[PBEsol] intermetallic FeIr₇ (space group Fm-3m) (remark: not the ground state): magnetic moment = 0.42 μB per atom
[LDA] B2 NiMn (space group Pm-3m), -0.8% uniaxial strain along [110]: magnetic moment = 2.15 μB per atom
[r²SCAN] TaNi₂PO₇ (space group Cm) (remark: not the ground state): magnetic moment = 0.36 μB per atom
[vdW-DF2] Co4Ir2Ni3 (space group C2/m): magnetic moment = 1.07 μB per atom